compound & case & method & remark & ligand-uptake reaction energy [eV] \\
\hline
fluorinated monoclinic HfO2(-111), with 18.3 F per nm² & reaction Hf* + F* + H2O(g) → Hf(OH)* + HF(g) at a top Hf atom (originally bonded to 6 F; already out on the surface, 6.3 Å from its lattice site), in a rebuilt form of the surface, 1.31 nm² cell & RPBE//r2SCAN+rVV10 & not checked against measurements; the surface has many rebuilt forms, and lower ones may exist; the surface is metastable, as it has a lower form & 1.44 \\